Compound, System, Functional, Remark, Quadrupole coupling C_Q of ¹⁷O [MHz]
InGaZnO₄ in the amorphous phase, "O atom (bonded to 2 In and 1 Ga; 3.86 Å from the defect) at an O vacancy (charge +2; the missing O was bonded to 1 In, 1 Ga and 2 Zn; nearest metals Zn at 2.2 Å, Zn at 2.4 Å, In at 2.4 Å, Ga at 3.0 Å and In at 3.6 Å)", HSE06 on r²SCAN geometries, such values missed their lab check; a learned potential made the glass; includes a lasting rearrangement of the glass, 5.08